DFT results

Ba2CeCrO6 [I4/mmm]
functional: r²SCAN+U
3d orbital population per Cr atom (occupied states): 3.9
DOS-weighted average of E − E_VBM over occupied Cr 3d states: -2.97 eV
2p orbital population per O atom (occupied states): 5.0
DOS-weighted average of E − E_VBM over occupied O 2p states: -2.33 eV

U3Ni3Sb4 [I-43d]
functional: r2SCAN
minimum nickel–antimony bond distance d_min: 2.63 Å
minimum uranium–nickel bond distance d_min: 2.89 Å

Cs2NbI2Br4 [I4/mmm]
functional: r²SCAN+rVV10
energy above hull (E_hull): 4 meV per atom
cohesive energy per atom: 3.35 eV atom⁻¹
mass density: 4.64 g/cm³
formation energy per atom including spin-orbit coupling: -1.441 eV atom⁻¹

CA6 [P63mc]
functional: r²SCAN shifted to the HSE06 gap
direct absorption onset at α = 1 μm⁻¹: 6.95 eV
theoretical excess of the optical onset over the energy gap: 0.56 eV
direct absorption onset at α = 10 μm⁻¹: 7.61 eV
direct optical absorption coefficient α at λ = 589 nm: 0.00 per μm
theoretical maximum power conversion efficiency of a 0.5 μm thick solar cell from direct absorption: 0.0 %

HfMn6Sn6 [P6/mmm]
functional: r2SCAN
average QTAIM atomic volume of Hf: 17.4 Å^3
average QTAIM atomic volume of Mn: 13.6 Å^3
average QTAIM atomic volume of Sn: 23.9 Å^3

Ba3Pt2As4 [C2/m]
functional: r²SCAN+rVV10
second-order elastic constant C46: -2.1 GPa

SrSc2In3 [P4/mmm]
functional: r2SCAN
elastic shear modulus: 25.4 GPa
tensile modulus: 65.6 GPa
Poisson's ratio: 0.29
mass density: 5.66 g/cm³
bulk modulus: 52.5 GPa
universal anisotropy index (5G_V/G_R + K_V/K_R − 6): 3.6

PuCl4F [I4/m]
functional: r²SCAN+rVV10
formation energy: -2.07 eV atom⁻¹

RbCuHgCl4 [P21/m]
functional: r²SCAN+rVV10
cell volume per atom: 25.1 Å³ per atom

Ca2Zn3InAl4 [P-4m2]
functional: r2SCAN
3p orbital population per Al atom (occupied states): 2.9
occupied Al 3p band centre relative to E_F: -2.71 eV

NaGdTe2 [R-3m]
functional: r²SCAN+rVV10
energy above hull (E_hull): 0.0 meV per atom
cohesive energy per atom: 4.16 eV atom⁻¹
mass density: 5.72 g/cm³
formation energy per atom including spin-orbit coupling: -1.542 eV atom⁻¹

AgBiMo2O8 [I-4m2]
functional: r2SCAN
formation energy: -1.70 eV atom⁻¹

Ca2Zr3O8 [C2/m]
functional: r2SCAN
K_0: 122 GPa

Al4Si [I4/m]
functional: r2SCAN
formation energy: 0.12 eV atom⁻¹

La6YAg5 [Cmmm]
functional: r2SCAN
V_zz(Y): -5.14 ×10²¹ V/m²
η_Q(Y): 0.94

NiRh6Pd [C2/m]
functional: r2SCAN
saturation magnetisation μ_0M_s: 0.30 T
spin polarization ratio at the Fermi level: -14 %